Simulation summary

ordered Mg0.5Zn0.5GeAs2 [I-4] by HSEsol -> directionally averaged hole effective mass (harmonic mean) 0.161 m_e, polycrystalline shear modulus in the Voigt-Reuss-Hill approximation 35.72 GPa, modulus of elasticity (Hill average) 91.26 GPa, maximum zone-centre phonon frequency ω_max of the modelled cell 314.1 1/cm, mixing enthalpy with respect to I-42d MgGeAs2 and I-42d ZnGeAs2 12.11 meV atom⁻¹, VRH Poisson's ratio 0.277
B4 Bi1 P1 Sb2 [R3m] by r2SCAN -> directionally averaged hole effective mass (harmonic mean) 0.196 m_e
Br3 Cu2 I3 Te1 [P1] by vdW-DF2 (remark: doubtful) -> directionally averaged hole effective mass (harmonic mean) 0.795 m_e
Br1 Cl1 Fr3 H1 [C2/m] by r2SCAN (remark: doubtful) -> directionally averaged hole effective mass (harmonic mean) 7.075 m_e
Ga1 Na1 Se2 [I-42d] by r2SCAN -> directionally averaged hole effective mass (harmonic mean) 0.533 m_e
P1 Rb1 Zn1 [P63/mmc] by LDA -> directionally averaged hole effective mass (harmonic mean) 0.183 m_e, polycrystalline shear modulus in the Voigt-Reuss-Hill approximation 30.38 GPa, modulus of elasticity (Hill average) 74.40 GPa, c11 122.6 GPa, c12 35.76 GPa
lanthanum lutetium oxide [P-6m2] by r2SCAN -> directionally averaged hole effective mass (harmonic mean) 1.811 m_e
As1 Ca4 O1 P1 [I4mm] by PBEsol (remark: doubtful: two programs disagree under PBEsol) -> directionally averaged hole effective mass (harmonic mean) 0.372 m_e
Al1 Ga1 N1 P1 [Cc] by mBJ (remark: doubtful) -> directionally averaged hole effective mass (harmonic mean) 0.582 m_e
Hf2 S2 Se4 Zr1 [P3m1] by r2SCAN+D3(BJ) -> directionally averaged hole effective mass (harmonic mean) 0.290 m_e
rubidium pentafluoroantimonate [Cmcm] by r2SCAN (remark: doubtful) -> directionally averaged hole effective mass (harmonic mean) 7.247 m_e
Al1 Au1 Se1 Te1 [I212121] by SOGGA (remark: doubtful: the gap is so narrow that the bands may be inverted) -> directionally averaged hole effective mass (harmonic mean) 0.091 m_e
Li2 S4 Si1 Zn1 [I-42m] by r2SCAN -> directionally averaged hole effective mass (harmonic mean) 1.203 m_e
Ag2 Bi1 Ga1 Te4 [I-4] by LDA -> directionally averaged hole effective mass (harmonic mean) 0.442 m_e, c11 59.50 GPa, c12 48.26 GPa, c13 48.02 GPa, c33 63.04 GPa
Al1 Bi1 Ga1 P1 [Cc] by mBEEF -> directionally averaged hole effective mass (harmonic mean) 0.131 m_e
H2 K2 Te1 [C2/c] by r2SCAN (remark: doubtful) -> directionally averaged hole effective mass (harmonic mean) 4.233 m_e
ordered Mg0.25Cd0.25Zn0.5S [Cm] by r2SCAN+D4 -> directionally averaged hole effective mass (harmonic mean) 0.494 m_e
ordered Al2Se0.5S2.5 [P1] by PBEsol -> directionally averaged hole effective mass (harmonic mean) 1.414 m_e, polycrystalline shear modulus in the Voigt-Reuss-Hill approximation 22.63 GPa, modulus of elasticity (Hill average) 54.93 GPa, maximum zone-centre phonon frequency ω_max of the modelled cell 495.7 1/cm, mixing enthalpy with respect to Cc Al2Se3 and Cc Al2S3 2.467 meV atom⁻¹, VRH Poisson's ratio 0.214
Br6 Mg1 Th1 [P-31m] by r2SCAN+rVV10 -> directionally averaged hole effective mass (harmonic mean) 1.744 m_e
Cl1 S1 Sr1 Tl1 [R3m] by PBEsol -> directionally averaged hole effective mass (harmonic mean) 0.747 m_e, polycrystalline shear modulus in the Voigt-Reuss-Hill approximation 10.81 GPa, modulus of elasticity (Hill average) 27.73 GPa, c11 47.69 GPa, c12 15.09 GPa
SrCa2P2 [P-3m1] by WC -> directionally averaged hole effective mass (harmonic mean) 0.661 m_e
ordered Sr0.5Ca0.5TiN2 [P4mm] by PBEsol -> directionally averaged hole effective mass (harmonic mean) 0.351 m_e, polycrystalline shear modulus in the Voigt-Reuss-Hill approximation 35.32 GPa, modulus of elasticity (Hill average) 97.56 GPa, c11 181.2 GPa, c12 176.6 GPa
BeCdZn3Se5 [Imm2] by PBEsol -> directionally averaged hole effective mass (harmonic mean) 0.259 m_e, polycrystalline shear modulus in the Voigt-Reuss-Hill approximation 27.57 GPa, modulus of elasticity (Hill average) 72.40 GPa, VRH Poisson's ratio 0.313, polycrystalline P-wave velocity 4.364 km/s
La1 Mg2 Se6 Ta1 [R-3] by PBEsol -> directionally averaged hole effective mass (harmonic mean) 0.229 m_e, polycrystalline shear modulus in the Voigt-Reuss-Hill approximation 25.80 GPa, modulus of elasticity (Hill average) 66.48 GPa, c11 75.71 GPa, c12 30.31 GPa
YSc2AlN4 [R-3m] by r2SCAN -> directionally averaged hole effective mass (harmonic mean) 0.420 m_e
Cl2 F4 Ga1 Tl1 [C2/m] by r2SCAN (remark: doubtful) -> directionally averaged hole effective mass (harmonic mean) 1.293 m_e
MnSbO2I [P21/m] by HSE06 (remark: not the ground state) -> directionally averaged hole effective mass (harmonic mean) 0.893 m_e, polycrystalline shear modulus in the Voigt-Reuss-Hill approximation 15.90 GPa, modulus of elasticity (Hill average) 40.76 GPa, largest on-site spin moment 4.357 μ_B, VRH Poisson's ratio 0.282, polycrystalline P-wave velocity 3.199 km/s
As2 Si1 Sr1 [I-42d] by LDA -> directionally averaged hole effective mass (harmonic mean) 0.232 m_e
Cs1 Mg4 P3 [P4/mmm] by PBEsol -> directionally averaged hole effective mass (harmonic mean) 1.246 m_e, polycrystalline shear modulus in the Voigt-Reuss-Hill approximation 21.35 GPa, modulus of elasticity (Hill average) 52.31 GPa, c11 89.58 GPa, c12 16.00 GPa
In1 K1 S2 [I-4m2] by mBJ -> directionally averaged hole effective mass (harmonic mean) 1.520 m_e
ordered InP0.5As0.5 [C2/m] by r2SCAN -> directionally averaged hole effective mass (harmonic mean) 0.111 m_e
BeZn4S3Te2 [R3m] by PBEsol -> directionally averaged hole effective mass (harmonic mean) 0.271 m_e, polycrystalline shear modulus in the Voigt-Reuss-Hill approximation 29.52 GPa, modulus of elasticity (Hill average) 76.91 GPa, c11 105.3 GPa, c12 44.83 GPa